DFT results

## O at the Σ5 (210)[001] symmetric tilt grain boundary in fcc Rh, one solute atom per 0.81 nm²
r2SCAN results
remark: this method missed its lab check
segregation energy from an interstitial site in bulk Rh (negative if bound) (most stable site): -1.50 eV

## B at the coincidence interface of Rh(111) with TiN(001), one solute atom per 1.00 nm², matched at 16:11 surface cells, rotated by 4.3°, TiN strained by 2.4% and -0.8%
RPBE results
remark: not checked against measurements; an idealized interface, with no sites tried inside the TiN
segregation energy from an interstitial site in bulk Rh (negative if bound) (most stable site): -1.03 eV

## B segregant at the O-terminated Rh(111)/SiO2(0001) coincidence interface (SiO2 as α-quartz), one solute atom per 0.81 nm², with SiO2 strained -1.5% and -1.5% to fit a 13:4 surface-cell match at 13.9° rotation
PBEsol results
remark: not checked against measurements; an idealized interface, with no sites tried inside the SiO2
segregation energy from an interstitial site in bulk Rh (negative if bound) (most stable site): -1.79 eV